Simulation summary

Zn at the Rh/TaN coincidence phase boundary, (111) plane of Rh against the Ta-terminated (0001) plane of WC-type TaN, solute coverage 1 atom per 1.00 nm², 16:13 coincidence cell, 13.9° rotation, TaN strained 1.5% and 1.5%; r²SCAN (remark: not checked against measurements; an idealized interface, with no sites tried inside the TaN; the host has moments that may be an artifact; the conductor would break within itself first); free-surface segregation energy of a solute from a substitutional site in bulk Rh to the Rh fracture surface (negative if bound) -0.60 eV
tantalum at the coincidence-lattice interface of rhodium (111) with the titanium-terminated (111) face of TiN, solute coverage 1 atom per 1.00 nm², 16:13 coincidence cell, 13.9° rotation, TiN strained -0.4% and -0.4%; r²SCAN (remark: not checked against measurements; an idealized interface, with no sites tried inside the TiN; the conductor would break within itself first); solute segregation energy to the free TiN fracture surface relative to a substitutional site in bulk Rh (negative if bound) 4.34 eV